Calculated properties

According to the RPA on a reaction (on r²SCAN's orbitals, with some energies from r²SCAN), orthorhombic BaMgH4 (Cmcm) (remark: from its rivals and with the correction of another form of a product) has a RPA mean reaction energy for full H2 release of 1.43 eV per molecule.